Q: What does rMS-RPBEl give for Al<sub>2</sub>Ba<sub>2</sub>MoO<sub>9</sub>Sr (space group P-3m1)?
A: The ΔH<sub>mix</sub> relative to Sr<sub>3</sub>Al<sub>2</sub>MoO<sub>9</sub> (P-3m1) and Ba<sub>3</sub>Al<sub>2</sub>MoO<sub>9</sub> (P-3m1) is 4.279 meV atom⁻¹.